Ag₂GeTe₃ (Cmc2₁) was studied in SevenNet-0 (machine-learned potential), where its polycrystalline shear modulus in the Voigt-Reuss-Hill approximation equals 6.75 GPa, its isotropic Young's modulus in the Voigt–Reuss–Hill (VRH) scheme equals 19.06 GPa, its Poisson's ratio (Voigt–Reuss–Hill average) equals 0.413, its isotropic aggregate VP equals 2.812 km/s, its polycrystalline shear wave velocity equals 1.083 km/s and its elastic-constant Debye temperature TD equals 114.8 K.

Within MACE-MPA-0 (machine-learned potential), OsPt4Ni3 (I4/mmm) is found to have a polycrystalline shear modulus in the Voigt-Reuss-Hill approximation of 97.70 GPa, an isotropic Young's modulus in the Voigt–Reuss–Hill (VRH) scheme of 259.1 GPa, an elastic constant C11 of 352.2 GPa, an elastic constant C12 of 207.6 GPa, an elastic constant C13 of 201.8 GPa and an elastic constant C33 of 311.2 GPa.

BiLu₃O₆ (R3̄) was studied in SevenNet-0 (machine-learned potential), where its polycrystalline shear modulus in the Voigt-Reuss-Hill approximation equals 52.27 GPa, its isotropic Young's modulus in the Voigt–Reuss–Hill (VRH) scheme equals 139.3 GPa, its elastic constant C11 equals 211.4 GPa, its elastic constant C12 equals 94.59 GPa, its elastic constant C13 equals 110.3 GPa and its elastic constant C33 equals 196.7 GPa.

Within DFT-r2SCAN, BaRa2Ga3Si3H3 (R3) (on the lattice of BaRa2Al3Si3H3) is found to have a polycrystalline shear modulus in the Voigt-Reuss-Hill approximation of 37.66 GPa, an isotropic Young's modulus in the Voigt–Reuss–Hill (VRH) scheme of 88.73 GPa, an elastic constant C11 of 111.5 GPa, an elastic constant C12 of 17.94 GPa and an elastic constant C13 of 22.82 GPa.